First-principles data

We ran DFT-PBEsol on PdCu8 (I4/mmm) (-1.2% uniaxial strain along [001]) and found that its volume per atom is 11.7 Å^3/atom.